Simulation summary

crystal & symmetry & case & functional & remark & formation energy per atom [eV/atom] \\
\hline
Cd4STe3 & Pmm2 & - & DFT-r2SCAN & - & -0.6 \\
Au$_{8}$MnCu$_{3}$ & C2/m, #12 & - & SevenNet-0 (machine-learned potential) & - & -0.1 \\
LaTi$_{2}$PdIr & I4mm, #107 & - & MS-B86bl & - & -0.6 \\
W$_{4}$GeSi$_{7}$ & P4mm, #99 & - & DFT-r2SCAN & - & -0.2 \\
Cd$_{2}$Sn$_{2}$AsP$_{3}$ & C2, #5 & - & DFT (LDA) & - & -0.1 \\
MgCoB & P4/nmm, #129 & - & DFT-r2SCAN & - & -0.2 \\
Mg$_{2}$Hf$_{5}$Zr$_{3}$Zn$_{2}$ & Imm2, #44 & - & PET-OMat-S (machine-learned potential) & - & -0.1 \\
Ti10AlGa & C2/m & - & DFT-r2SCAN & - & -0.2 \\
Mo3Rh2Co & P-6m2 & - & DFT (LDA) & - & 0.0 \\
Ag2InGaSeTe3 & P1 & - & DFT-r2SCAN & - & -0.4 \\
Ni$_{2}$PdSn & P6$_{3}$/mmc, #194 & - & BEEF-vdW & - & -0.1 \\
BaSr$_{2}$CaPd & P4/mmm, #123 & - & DFT-PBEsol & - & -0.3 \\
Ge$_{3}$Sn & P$\bar{3}$m1, #164 & - & DFT-r2SCAN & - & 0.1 \\
ZrIrBi & F$\bar{4}$3m, #216 & - & DFT-r2SCAN & - & -0.8 \\
RbKCl$_{2}$ & Fm$\bar{3}$m, #225 & - & DFT (LDA) & - & -2.1 \\
RbBaHgAs & F$\bar{4}$3m, #216 & - & PET-OMAD-S (machine-learned potential) & - & -0.6 \\
Hf$_{2}$MgN & Cmcm, #63 & - & DFT-r2SCAN & - & -0.9 \\
LiBaInSb$_{2}$ & I$\bar{4}$m2, #119 & - & MS2 & doubtful: it includes the strain energy of another functional's geometry & -0.7 \\
MnFe$_{2}$Pb$_{3}$ & Cmmm, #65 & - & DFT-PBEsol & - & 0.3 \\
YNiCuZn & R3m, #160 & - & PET-OMat-S (machine-learned potential) & - & -0.3 \\
PdIn$_{2}$SnBi & P3m1, #156 & - & DFT-PBEsol & - & -0.1 \\
Y$_{3}$Sc$_{2}$Al$_{2}$N$_{7}$ & R$\bar{3}$m, #166 & - & PET-MAD-S 1.6 (machine-learned potential) & - & -1.7 \\
Cd4S3Te & Cmmm & - & SevenNet-0 (machine-learned potential) & - & -0.4 \\
HfGe & Pnma, #62 & - & DFT-HSE06 & - & -0.7 \\
Li$_{2}$MgZnAs$_{2}$ & P$\bar{4}$m2, #115 & 2/2 superlattice & PET-OMat-S (machine-learned potential) & - & -0.6 \\
Ga$_{3}$AlP$_{3}$Sb & R3m, #160 & - & DFT-PBEsol & - & -0.3 \\
NbVO$_{5}$ & P4/nmm, #129 & - & rSCAN & doubtful: it includes the strain energy of another functional's geometry & -2.7 \\
Ti$_{6}$Nb$_{2}$PdPt$_{3}$ & I4mm, #107 & - & PET-OMAD-S (machine-learned potential) & - & -0.6 \\
V$_{3}$Ru & Cmcm, #63 & - & mBEEF & - & -0.4 \\
YZn$_{2}$Al$_{2}$ & I4/mmm, #139 & - & PET-OMat-S (machine-learned potential) & - & -0.4 \\
ReAg$_{8}$ & I4/mmm, #139 & - & DFT-PBEsol & - & 0.4 \\
BAl$_{3}$N$_{3}$Sb & P3m1, #156 & - & r2SCAN+rVV10 & - & -0.7 \\